DFT results

Task: estimate the r²SCAN result for a (101̄1)-oriented surface of Al₃Ca₂Sn in R3̄m, no. 166.
Answer: surface energy 0.94 J/m2

Task: estimate the r²SCAN result for a (211)-oriented surface of MgO₄SnZn in P4₃22, no. 95 (remark: may be polar).
Answer: surface energy 1.68 J/m2

Q: What does r²SCAN give for a (102)-oriented surface of Ce₃GeO₈ in I4̄2m, no. 121?
A: The surface energy is 1.03 J/m2.

Q: What does r²SCAN give for the (103) surface of Mn3FeCo4 in P4/mmm?
A: The surface energy is 2.49 J/m2.

Task: estimate the r²SCAN result for the (11-23) surface of NiAs-type NiBi in P63/mmc (no spin).
Answer: surface energy 0.79 J/m2

Q: What does r2SCAN+rVV10 give for a (100)-oriented surface of HfS₃Sn in Pnma, no. 62?
A: The surface energy is 0.33 J/m2.

Q: What does r²SCAN give for a (102)-oriented surface of Cu₃Mg in Pmmn, no. 59?
A: The surface energy is 1.36 J/m2.

Q: What does r²SCAN give for a (201)-oriented surface of Cu₃Se₂Te₂V in Cmm2, no. 35 (remark: may be polar)?
A: The surface energy is 0.54 J/m2.

Task: estimate the r²SCAN result for a (011)-oriented surface of AsCuGeS in I2₁2₁2₁, no. 24.
Answer: surface energy 0.61 J/m2

Q: What does r²SCAN give for a (011)-oriented surface of Au₂BaS₄Sn in C222₁, no. 20?
A: The surface energy is 0.24 J/m2.

Q: What does r2SCAN+rVV10 give for a (010)-oriented surface of Ga₃N₂₀O₅₆V in C2, no. 5 (remark: perhaps lowered by a distortion)?
A: The surface energy is 0.20 J/m2.

Task: estimate the r²SCAN result for the (100) surface of SrCu9Si2 in I41/amd.
Answer: surface energy 1.37 J/m2

Task: estimate the r2SCAN+rVV10 result for a (111)-oriented surface of Ho₂MgTe₄ in Fd3̄m, no. 227.
Answer: surface energy 0.64 J/m2

Task: estimate the r2SCAN+rVV10 result for a (210)-oriented surface of RuSb in Pnma, no. 62.
Answer: surface energy 1.69 J/m2

Q: What does r2SCAN+U give for the (0001) surface of MnAs2O6 in P-31m?
A: The surface energy is 0.96 J/m2.

Q: What does r2SCAN+rVV10 give for the (110) surface of ThGe2 in Cmmm?
A: The surface energy is 1.21 J/m2.